Computed values

Q: What does DFT-PBEsol give for CaLaAuSSe2 (Cmcm) (at 6 GPa) (remark: doubtful)?
A: The electron band mass is 0.48 m_e.

Q: What does GAM give for PtCu5Al4 (P3m1) (remark: doubtful)?
A: The DOS within ~0.2 eV of E_F is 0.322 states/eV per atom.